PBEsol ΔSCF on r2SCAN+rVV10 geometries gives a W atom (bonded to 5 Cl, and to Ni of the surface) of intact adsorbed WCl5 on bare NiAl(110) (coverage 1.08 per nm²) (remark: not checked against measurements; about the mean of a spin-split line; less sure for a transition metal in a compound) a core-level W 4f7/2 binding-energy shift (relative to W bonded to 6 F in gaseous WF6, after adding the adsorbate-free surface's work function) of -8.41 eV.